Computed values

According to TM, Sr4Br7Cl [Pm] has a formation energy referenced to the Pnma phases of SrBr2 and SrCl2 of 3.486 meV atom⁻¹.